{"formula": "trigonal GeSb4S7", "sg": "P-3m1", "xc": "HSE06+D3", "E_form [eV per atom]": -0.2}
{"formula": "LuBi3O6", "sg": "P21/c", "xc": "r²SCAN", "E_form [eV per atom]": -1.9}
{"formula": "orthorhombic PrPaNi2In", "sg": "Cmmm", "xc": "r²SCAN", "E_form [eV per atom]": -0.4}
{"formula": "monoclinic ScGaNb2O8", "sg": "P2", "xc": "r²SCAN", "E_form [eV per atom]": -3.0}
{"formula": "Sc2NF3", "sg": "R-3m", "xc": "r²SCAN", "E_form [eV per atom]": -3.3}
{"formula": "orthorhombic hafnium carbodiimide", "sg": "Fddd", "xc": "r2SCAN+rVV10", "E_form [eV per atom]": -0.6}
{"formula": "Cu2CdSiSe3S", "sg": "Cm", "xc": "r²SCAN", "E_form [eV per atom]": -0.5}
{"formula": "trigonal Li2V3Se4", "sg": "P-3m1", "xc": "r²SCAN", "E_form [eV per atom]": -1.1}
{"formula": "Rb3CuAu3", "sg": "Cmcm", "xc": "r2SCAN+rVV10", "E_form [eV per atom]": -0.1}
{"formula": "tetragonal FeCo2", "sg": "I4/mmm", "xc": "r²SCAN", "E_form [eV per atom]": -0.1}
{"formula": "tetragonal ZnGa2SnAs4", "sg": "I-42m", "xc": "HSE06+D3", "E_form [eV per atom]": -0.3}
{"formula": "tetragonal CsSr2LaNi8P8", "sg": "P4/nmm", "xc": "r²SCAN", "E_form [eV per atom]": -0.8}
{"formula": "LaMgIO6", "sg": "P-31c", "xc": "HSE", "E_form [eV per atom]": -1.9}
{"formula": "rhombohedral Mg5Sn3(CN2)2N6", "sg": "R-3m", "xc": "GGA-PBEsol", "E_form [eV per atom]": -0.5}
{"formula": "monoclinic Ta3Zn2Al10", "sg": "C2/m", "xc": "r²SCAN", "E_form [eV per atom]": -0.1}
{"formula": "4H-tin diselenide", "lab value": "SnSe2 (P-3m1): formation enthalpy = -124.7 kJ/mol (298 K)", "xc": "r2SCAN+rVV10", "E_form [eV per atom]": -0.4}
{"formula": "rhombohedral NdScTe2", "sg": "R-3m", "xc": "r²SCAN", "E_form [eV per atom]": -1.5}
{"formula": "Fe3ZnSn2", "sg": "P6/mmm", "xc": "r²SCAN", "E_form [eV per atom]": 0.1}
{"formula": "monoclinic Rb2In2TeS3", "sg": "C2/c", "xc": "r2SCAN+rVV10", "E_form [eV per atom]": -1.1}
{"formula": "orthorhombic YMgAlB6", "sg": "Pmma", "xc": "r²SCAN", "E_form [eV per atom]": -0.4}
{"formula": "Al3BC", "sg": "Pnma", "xc": "r²SCAN", "E_form [eV per atom]": -0.2}
{"formula": "trigonal HfNb2CN2", "sg": "P-3m1", "xc": "r²SCAN", "E_form [eV per atom]": -1.2}
{"formula": "MgRh3Zn2", "sg": "P-3m1", "xc": "r²SCAN", "E_form [eV per atom]": -0.5}
{"formula": "Mg11CdO12", "sg": "P-3m1", "xc": "HSE", "E_form [eV per atom]": -2.6}